Simulation summary

## rutile-type RuO2 (100), 8.9 Å film
PBEsol results
surface energy: 1.63 J/m^2

## Ni2MgSn (space group Fm-3m), (110) surface, 6.5 Å film
PBEsol results
surface energy: 1.23 J/m^2